| Formula | Symmetry | Functional | D(E) averaged from about 0.2 eV below to about 0.2 eV above EF [states/eV per atom] | ⟨vF⟩ [10⁵ m/s] |
|---|---|---|---|---|
| Ta2Si | P-3m1 | HISS | 0.228 | 4.808 |